Calculated properties

neutral H atom interacting with a neutral K atom in vacuum, ΔE = E_pair − ΣE_atom, lowest electronic state identified by scalar-relativistic Hartree-Fock (remark: not checked against measurements) -> interaction energy (0.6 Å apart) 44.03 eV, interaction energy (0.7 Å apart) 27.82 eV, interaction energy (0.8 Å apart) 18.79 eV, interaction energy (0.9 Å apart) 13.53 eV, interaction energy (1 Å apart) 10.04 eV, interaction energy (1.1 Å apart) 7.498 eV